Calculated properties

r²SCAN+rVV10 predicts that In (101)/HfO2 (210) (polar orthorhombic hafnia type) has an interfacial separation of 2.10 angstrom.

r²SCAN+rVV10 gives K (110)/rock salt-type NaF (001) an interfacial separation of 2.89 angstrom.